Computed values

BPO4 [P1] by PBEsol → longest distance from O to its first shell of neighbours 1.648 Å
Ga3AsP2O12 [C2], -0.8% biaxial strain in the (001) plane by r2SCAN → longest distance from O to its first shell of neighbours 1.841 Å, strain normal to the (001) plane 0.401 %
ordered Hf0.5Ti0.5O2 [I-4m2], under +0.75% shear between [110] and [001] by PBE → longest distance from O to its first shell of neighbours 2.151 Å
TiO2-II, (100) in-plane biaxial strain of -0.75% by PBE → longest distance from O to its first shell of neighbours 2.118 Å, strain normal to the (100) plane 0.763 %
CdZn6O7 [Imm2], +2.4% biaxial strain in the (010) plane by PBEsol → longest distance from O to its first shell of neighbours 2.193 Å, strain normal to the (010) plane -2.356 %
Hf2N2O [C2/c], (001) in-plane biaxial strain of -2% by r2SCAN → longest distance from O to its first shell of neighbours 2.298 Å, strain normal to the (001) plane 1.836 %
KLiTa2O6 [R3], +1.5% biaxial strain in the (0001) plane by PBEsol (remark: doubtful) → longest distance from O to its first shell of neighbours 2.090 Å
H2MnFeO4 [Pmc21], at 2 GPa by r2SCAN → longest distance from O to its first shell of neighbours 1.988 Å, change in volume -1.512 %
BaSiO3 [Amm2], +1% biaxial strain in the (001) plane by PBEsol → longest distance from O to its first shell of neighbours 1.771 Å, strain normal to the (001) plane -0.629 %
Sr2HfTiO6 [Pmm2] by PBEsol → longest distance from O to its first shell of neighbours 2.064 Å
ZnMnO2 [Pmc21], (001) in-plane biaxial strain of -3% by PBE → longest distance from O to its first shell of neighbours 2.047 Å, strain normal to the (001) plane 3.251 %
ordered Zr0.5Ti0.5O2 [Cmmm], (100) in-plane biaxial strain of -0.8% by PBE → longest distance from O to its first shell of neighbours 2.111 Å, strain normal to the (100) plane 0.372 %
Mg5Zn2O7 [C2/m], -1.5% biaxial strain in the (100) plane by PBE → longest distance from O to its first shell of neighbours 2.173 Å, strain normal to the (100) plane 0.888 %
ScYLa2Be4O10 [P1] by PBEsol → longest distance from O to its first shell of neighbours 1.682 Å
Zr2LaKO6 [Pmma], (001) in-plane biaxial strain of -1.5% by PBE → longest distance from O to its first shell of neighbours 2.402 Å, strain normal to the (001) plane 1.033 %
BiGaO3 [C2/m], -0.8% uniaxial strain along [001] by PBE → longest distance from O to its first shell of neighbours 2.130 Å, mean transverse strain 0.200 %